DFT results

compound; space group; method; result
IrRu₃; Pmm2; WC; "near-Fermi-level density of states (DOS, window half-width ≈ 0.2 eV) 0.818 states/eV per atom; average Fermi velocity 5.767 10⁵ m/s"
HfGaAs₂F; P6̄m2; r2SCAN+rVV10; near-Fermi-level density of states (DOS, window half-width ≈ 0.2 eV) 0.073 states/eV per atom